Computed values

## Au3AgIn3Sn2 in #20
DFT-HSE06 results
computed band-gap energy: 0.00 eV

## LiHfRhGe in #216
PBEsol+DMFT results
computed band-gap energy: 1.54 eV

## Sr4AuZn3 in #25, -3% biaxial strain in the (001) plane
DFT-PBEsol results
computed band-gap energy: 0.00 eV

## RbFeF6 in #148, on the lattice of KFeF6
RS-DDH results
computed band-gap energy: 5.18 eV